Simulation summary

At the PBEsol level, the (110) surface of ZrTi2Fe3 (P4/mmm) (4.2 Å film) shows a WF of 4.1 eV.
According to SOGGA, a Ti(Pt)⁰ center (13-fold site) in Al₂CuPt₂Ti (P2/m) (36-atom cell) has a DOS within ~0.4 eV of EF of 0.524 states/eV per atom.
At the r2SCAN level, a Zn(Ge) center in GeO₅Y₂ (C2/c) (1 in 4) shows a net μ_spin per cell of 2 μ_B and a highest spin moment of any atom of 0.505 μ_B.
At the r2SCAN level, a neutral Ni vacancy in ScNi2Ga (Fm-3m) (32-atom cell) shows a mean outward NN displacement Δr around the defect of -0.040 angstrom and a max. displacement of host atoms of 0.139 angstrom.
According to HSE06, In₆SSe (P2/m) has a mean atomic volume of 26 Å³/atom.
According to r2SCAN+D3(BJ)-ATM, Al₂TiV (100) (I4/mmm) (9.6 Å film) has a DOS within ~0.2 eV of EF of 0.728 states/eV per atom.
At the r2SCAN level, Hf₂Si₂TaZr (110) (Fmm2) (6.7 Å film) shows a surface energy σ of 2.5 J m⁻².
At the r2SCAN level, the (110) surface of Ti3Pd2 (P4/mmm) (4.0 Å film) shows a mean nearest-neighbour distance of 2.648 angstrom, a geometric slab thickness excluding atomic radii of 1.999 angstrom and a smallest interatomic separation of 2.630 angstrom.
According to AM05, Au₂BaCa (110) (P4/mmm) (10.6 Å film) (remark: doubtful: it includes the strain energy of another functional's geometry) has a surface energy σ of 0.7 J m⁻².
According to LDA, CaNiSi2 (C2/c) has a DOS within ~0.4 eV of EF of 0.417 states/eV per atom.
According to HSE06, the (110) surface of TiV2Mo (Fm-3m) (6.5 Å film) (remark: doubtful: it includes the strain energy of another functional's geometry) has a surface energy σ of 2.5 J m⁻².
At the PBEsol level, a Cd(Cu) center in CuPdSn₄ (Fmmm) (1 in 4) shows an a-axis lattice constant of 9.364 angstrom, a b-axis lattice constant of 9.411 angstrom, a c of 11.69 angstrom, an average bond length at the dopant site (10 nearest neighbors) of 3.009 angstrom and a relative change in volume per atom of 3.070 %.
At the PBEsol level, Ag₂Al₂S₃Te (C2) shows a direction-averaged optical dielectric constant of 6.972 and a long-wavelength refractive index n∞ averaged over polarisation directions of 2.640.
At the MVS level, CoNi₄RhSi₆ (I4/mmm) shows a theoretical bandgap energy of 0.0 eV.
According to HSE06, Ag₂Al₆Ga (100) (C2/m) (12.7 Å film) (remark: doubtful: it includes the strain energy of another functional's geometry) has a surface energy σ of 1.0 J m⁻².
According to r2SCAN, a Na(Hf) center in GeHfO₄ (C2/c) (1 in 4) has an a-axis lattice constant of 6.753 angstrom, a b-axis lattice constant of 10.51 angstrom, a c of 4.800 angstrom, an average bond length at the dopant site (8 nearest neighbors) of 2.442 angstrom and a relative change in volume per atom of 2.479 %.